Within r²SCAN, W diffusion along the Σ19 (116)[1-10] symmetric tilt grain boundary in bcc Mo (remark: this method missed its lab check) is found to have a migration barrier of the pair of substitutional W and a vacancy on Mo sites (along [33-1]) of 2.28 eV, a migration barrier of the W interstitial or interstitialcy (along [1-10]) of 1.12 eV and a migration barrier of the W interstitial or interstitialcy (along [33-1]) of 3.00 eV.